Simulation summary

PBEsol ΔSCF on r2SCAN+rVV10 geometries gives a surface Ir atom (bonded to 2 H and 9 Ir; level with the adsorbate-free surface's top heavy atom) beside reacted trisilylamine (split into H3NSi3 (on Ir) and 6 × H (on Ir)) on bare Ir(111) (coverage 0.98 per nm²) (remark: its lab check passed, but had no case like this; other products may be lower) an Ir 4f7/2 core-level binding energy (CLBE, Fermi-level reference, aligned to one measured peak) of 60.35 eV and a ΔE$_{B}$(Ir 4f7/2) relative to the substrate line of -0.45 eV.